Simulation summary

Within r2SCAN, CrFeAl₂ (space group Fm3̄m) is found to have a density of 5.23 g/cm³, an energy above competing phases of 52 meV/atom, a cohesive energy of 4.02 eV/atom and a states at Fermi level of 0.44 per eV per atom.